an isolated pair of neutral Cl and Re atoms, lowest electronic state found, classical scattering by the repulsive part of the potential, Cl striking Re at rest, by laboratory energy by scalar-relativistic r2SCAN (remark: not checked against measurements) -> S_n(E = 119 eV) 131 eV Å², S_n(E = 357 eV) 247 eV Å², S_n(E = 1190 eV) 442 eV Å², S_n(E = 3571 eV) 683 eV Å²
amorphous InGaZnO4 of low density (5.24 g/cm³), O atom (bonded to 2 Ga and 1 Zn at 1.84 to 1.92 Å), defect-free, quenched sample 4 by LAK on r2SCAN geometries (remark: such values missed their lab check; a learned potential made the glass) -> C_Q(¹⁷O) 4.93 MHz